Calculated properties

* CrIr2Zn in P4/mmm, #123: DFT (PBEsol) bulk modulus B 268 GPa
* La2Pd2RhSn3Y, (010)-oriented film, approximately 13 Å in thickness, {10-10}-oriented with respect to the parent hexagonal axes: HISS calculated bandgap 0.0 eV
* (100) Hf2Zn surface in I4/mmm, #139, 8.0 Å slab: HSE06 hybrid DFT workfunction 3.6 eV
* Al2LaSc in Fm-3m, #225, Ti_Sc, 1 of 8 replaced: r2SCAN meta-GGA density of states N(E) averaged over approximately E_F ± 0.4 eV 0.559 states/eV per atom
* C2Cr3Ga in P6_3/mmc, #194, V_Cr^{0} (6-fold site), pure-element reservoirs, 48-atom supercell: r2SCAN meta-GGA energy of formation 2.7 eV
* AlCuNiPt in Pmmm, #47, V_Cu^{0}, pure-element reservoirs, 32-atom supercell: DFT (PBEsol) energy of formation 1.6 eV
* Cd2GaLiS3Se in Cm, #8: r2SCAN-L ΔH_mix relative to LiCd2GaS4 (I-42m) and LiCd2GaSe4 (I-42m) 3.855 meV atom⁻¹
* Ag4SbSn in P4/mmm, #123: vdW-DF-cx density of states N(E) averaged over approximately E_F ± 0.2 eV 0.352 states/eV per atom
* PbSe4Sn2Zn in P2/m, #10: HSE06 hybrid DFT calculated bandgap 0.0 eV
* Si3Y5 in P6_3/mcm, #193, Ba_Y (15-fold site), 1 of 20 replaced: r2SCAN+SOC substitution energy 1.8 eV
* (11-20) Al4As3P surface in P3m1, #156, 9.9 Å slab: HISS calculated bandgap 2.6 eV
* (100) In2Sn5 surface in Immm, #71, 8.5 Å slab: r2SCAN meta-GGA workfunction 4.1 eV
* (0001) Ni2Se3 surface in R-3c, #167, 10.4 Å slab: HSE06 hybrid DFT workfunction 5.1 eV
* Tl2VF6 in Fm-3m, neutral F interstitial, 36-atom cell: r2SCAN meta-GGA (remark: doubtful: the run may have ended in a false, metastable or unconverged electronic or spin state) density of states N(E) averaged over approximately E_F ± 0.4 eV 0.329 states/eV per atom
* Pt3Sc2Sn in P-3m1, #164, Pb_Sn, 1 of 6 replaced: r2SCAN meta-GGA unit-cell parameter a 4.636 Å, c 11.57 Å, average distance from the impurity site to the 14 nearest atoms 3.137 Å, relative change in volume per atom 0.777 %
* (11-20) CdMgSSe surface in P3m1, #156, 8.3 Å slab: mBEEF (remark: doubtful: it includes the strain energy of another functional's geometry) E_surf 0.4 J/m²
* ThCr2Si2-type SrCo2Si2 in I4/mmm, (100) surface, 5.8 Å film: r2SCAN meta-GGA density of states N(E) averaged over approximately E_F ± 0.2 eV 0.595 states/eV per atom
* kesterite-type Cu2S4SnZn, Te_S, 1 of 16 replaced: DFT-LDA (remark: doubtful: it includes the strain energy of another functional's geometry) substitution energy 1.2 eV
* (111) CrMo surface in Fd-3m, #227, 13.8 Å slab: r2SCAN meta-GGA workfunction 4.3 eV
* (11-20) Br6CdInTl surface in P312, #149, 7.0 Å slab: HISS electron affinity 3.7 eV
* (100) Au6CrPd2 surface in C2/m, #12, 11.5 Å slab: PBEsol+DMFT (remark: not the ground state) largest screened d-shell local moment in the paramagnetic phase 4.442 Bohr magnetons, largest instantaneous d-shell magnetic moment 4.509 Bohr magnetons
* (100) CMn2Sc2Si2 surface in I4/mmm, #139, 9.4 Å slab: HSE06 hybrid DFT total magnetic moment per atom 1.1 μ_B/atom
* Ga2HfTi3 in Pmc2_1, #26, V_Ga^{0} (next to 1 Hf and 8 Ti), 24 atoms per supercell: DFT (PBEsol) density of states N(E) averaged over approximately E_F ± 0.4 eV 1.233 states/eV per atom
* FeNi7 in I4/mmm, #139, V_Ni^{0} (next to 2 Fe and 10 Ni), Fe-rich environment, 32 atoms per supercell: DFT (PBEsol) energy of formation 1.8 eV